Simulation summary

According to vdW-DF-C09, Y3Sc3FeSb2 [Amm2] has an average volume per atom of 23.5 Å³ per atom.
At the PBE level, CsAu$_3$O$_2$ [No. 164] shows an E$_{form}$ of -0.42 eV/atom.
At the rev-vdW-DF2 level, WMo$_3$Se$_2$Te$_6$ [No. 156] shows an E$_{form}$ of -0.29 eV/atom.
According to SevenNet-0 (machine-learned potential), GeZrTiO$_6$ [No. 156] has an E$_{form}$ of -2.39 eV/atom.
According to Stillinger-Weber (force field), Hg$_3$STe$_2$ [No. 119] has a Hill shear modulus of 16.18 GPa, a Hill-averaged Young's modulus of 43.71 GPa, a second-order elastic constant C$_{11}$ of 70.89 GPa, a second-order elastic constant C$_{12}$ of 33.68 GPa, a second-order elastic constant C$_{13}$ of 41.24 GPa and a second-order elastic constant C$_{33}$ of 65.19 GPa.
At the MACE-MPA-0 (machine-learned potential) level, TiNi [No. 129] shows an E$_{form}$ of -0.33 eV/atom. When TiNi (phase not stated) is measured, the formation enthalpy is -67.8 kJ/mol (298 K).
According to MACE-MPA-0 (machine-learned potential), Pb$_2$TiTaO$_6$ [No. 123] (under uniaxial strain of +1.6% in the [110] direction) has a strain energy of 1.960 meV/atom and a uniaxial stress (tension positive) of 2.969 GPa.
At the PBEsol level, β-FeP4 [C2/c] (-4.5% biaxial strain in the (001) plane) shows a distance from Fe to its farthest first-shell neighbor of 2.288 Å and an out-of-plane strain normal to (001) of 1.607 %.